DFT results

compound, space group, theory, remark, "energy of mixing ΔE_mix (reference states: KCl2 and KI2, both in space group C2/m) [meV/atom]"
KICl, P1, PBEsol+D3, doubtful: it includes the strain energy of another functional's geometry, -7.359
K2I3Cl, P-1, PET-OMAD-S (machine-learned potential), doubtful: the cell and its end members may not have kept one structure, 16.12